First-principles data

## near-interfacial V_O defect with one H atom added, a-HfO$_2$ on a-Al$_2$O$_3$, depth in a-HfO$_2$ = 0.9 Å, relative to interface 1
HISS results
remark: one site in one model; the passivant doesn't stay bonded at the defect; includes a wider rearrangement of the stack; the same calculation in HSE06 missed its lab check
ε(+3/+1) − E$_{VBM}$, a-HfO$_2$: 3.73 eV

## near-interfacial V_O defect with one N atom added, a-HfO$_2$ on a-SiO$_2$, depth in a-SiO$_2$ = 1.5 Å, relative to interface 1
DFT (r2SCAN) results
remark: one site in one model; the same calculation in HSE06 missed its lab check
ε(+1/-1) − E$_{VBM}$, a-HfO$_2$: 1.00 eV